r²SCAN+rVV10 gives Y substituting for Ta in Ta [Im-3m] (1 in 32) a substitutional energy of 2.0 eV.
DFT-PBEsol predicts that a Sr-on-Ba substitution (Sr_Ba) in BaPdTe [P63/mmc] (1/8 substitution) has a substitutional energy of 0.2 eV.
DFT-PBEsol predicts that a Fe-on-Co substitution (Fe_Co) in CoCuF6 [R-3] (1/4 substitution) (remark: doubtful) has a substitutional energy of -2.0 eV.
AM05 gives a Ti-on-Al substitution (Ti_Al) in β1-Cu3Al (1/8 substitution) (remark: doubtful: it includes the strain energy of another functional's geometry) a substitutional energy of 1.0 eV.
DFT-PBEsol predicts that a Bi-on-Si substitution (Bi_Si) in ordered Ba0.5Ca0.5CuSi [P-3m1] (1/8 substitution) (remark: doubtful) has a substitutional energy of -0.3 eV.
BEEF-vdW gives a Mn-on-Fe substitution (Mn_Fe) in Sr3Fe3Si2SbO14 [P321] (1/6 substitution) (remark: not the ground state; doubtful: it includes the strain energy of another functional's geometry) a substitutional energy of -0.9 eV.
DFT-r2SCAN gives a Ga-on-Pt substitution (Ga_Pt) (next to 2 Co, 4 Fe, 2 Ni and 4 Pt) in Fe4Co2Pt5Ni5 [Amm2] (1/10 substitution) a substitutional energy of -0.3 eV.
DFT (LDA) predicts that a Pb-on-Ge substitution (Pb_Ge) in CaB2GeO6 [R-3] (1/4 substitution) (remark: doubtful: it includes the strain energy of another functional's geometry) has a substitutional energy of 3.2 eV.
DFT-r2SCAN predicts that As substituting for P in Ta4CoP [I422] (1 in 4) has a substitutional energy of 1.2 eV.
DFT-r2SCAN predicts that a Nb-on-Sc substitution (Nb_Sc) (site 2 of 3) in Sc5Ru4Rh [P4/mmm] (1/20 substitution) has a substitutional energy of -0.5 eV.
DFT-HSE06 gives an Au-on-Cu substitution (Au_Cu) in Nb3Mo3CuAl [R3] (1/4 substitution) a substitutional energy of -0.7 eV.
DFT-HSE06 predicts that a Zn-on-Ga substitution (Zn_Ga) (site 4 of 5) in InGa5As3Sb3 [P1] (1/20 substitution) (remark: doubtful) has a substitutional energy of 0.7 eV.
DFT-PBEsol predicts that an Au-on-Pt substitution (Au_Pt) in BaSrPt [F-43m] (1/8 substitution) (remark: doubtful) has a substitutional energy of 0.4 eV.
PET-OMat-S (machine-learned potential) predicts that a Bi-on-Sn substitution (Bi_Sn) in MgSc6SnN8 [P-42m] (1/4 substitution) has a substitutional energy of 2.2 eV.
r²SCAN+SOC predicts that a Hf-on-Zr substitution (Hf_Zr) (9-fold site) in Zr2Ni2Si3 [P21/m] (1/8 substitution) has a substitutional energy of 0.4 eV.
r²SCAN+D3(BJ)-ATM+SOC predicts that a Se-on-P substitution (Se_P) in PdP3 [Im-3] (1/24 substitution) (remark: doubtful: it includes the strain energy of another functional's geometry) has a substitutional energy of 0.8 eV.
DFT-HSE06 gives an As-on-Pd substitution (As_Pd) in PdAl [P213] (1/16 substitution) (remark: doubtful) a substitutional energy of 2.9 eV.
DFT-HSE06 predicts that Hf substituting for Pt (site 1 of 3) in PtS [P42/m] (1 in 16) (remark: doubtful: it includes the strain energy of another functional's geometry) has a substitutional energy of -0.8 eV.
DFT-HSE06 gives a F-on-N substitution (F_N) in chalcopyrite-type CuPN2 (1/16 substitution) a substitutional energy of 0.4 eV.
DFT-PBEsol predicts that a Tl-on-In substitution (Tl_In) in FePd6In [P4/mmm] (1/4 substitution) has a substitutional energy of 1.0 eV.
MACE-MPA-0 (machine-learned potential) gives a Mo-on-Zr substitution (Mo_Zr) in ZrRu3C [Pm-3m] (1/8 substitution) a substitutional energy of 2.8 eV.
DFT-r2SCAN gives a Cl-on-O substitution (Cl_O) in pyrite-type PbO2 [Pa-3] (1/16 substitution) a substitutional energy of 1.1 eV.
r²SCAN+rVV10 predicts that a Sb-on-Sn substitution (Sb_Sn) (11-fold site) in LaRhSn5 [P4/mmm] (1/20 substitution) (remark: doubtful: the cells may differ in a second way, such as a distortion that only some of them made, so their differences needn't come from the stated change) has a substitutional energy of 0.1 eV.
DFT-PBEsol predicts that an O-on-F substitution (O_F) in BaRhF6 [R-3m] (1/18 substitution) has a substitutional energy of 1.8 eV.
BEEF-vdW predicts that Sn substituting for In (next to 2 As and 2 P) in In3Ga2P4As [I-4m2] (1 in 9) (remark: doubtful: it includes the strain energy of another functional's geometry) has a substitutional energy of 1.0 eV.
DFT-PBEsol gives a Pb-on-In substitution (Pb_In) in InGa2As3 [P1] (1/6 substitution) (remark: doubtful) a substitutional energy of 1.0 eV.
r²SCAN+rVV10 predicts that a Co-on-Pd substitution (Co_Pd) in SrMgPdSi2 [I-4m2] (1/5 substitution) has a substitutional energy of 1.6 eV.
PET-OMat-S (machine-learned potential) gives a Cd-on-Mg substitution (Cd_Mg) in Sr4Mg3 [Cmmm] (1/12 substitution) a substitutional energy of -0.3 eV.
DFT-r2SCAN predicts that a Ni-on-Pd substitution (Ni_Pd) (site 1 of 4) in Pd9Al2Bi [P4/mmm] (1/36 substitution) has a substitutional energy of 0.7 eV.
DFT-PBEsol gives a Fe-on-Co substitution (Fe_Co) (site 2 of 3) in Co5Al4Ge [P4/mmm] (1/20 substitution) a substitutional energy of 0.3 eV.
PET-OMat-S (machine-learned potential) gives Ga substituting for Mg in MgZnSn2As4 [I-4] (1 in 5) a substitutional energy of 0.4 eV.
r²SCAN+D3(BJ)-ATM gives Te substituting for Cl in KO2Cl [Cmcm] (1 in 8) a substitutional energy of -1.5 eV.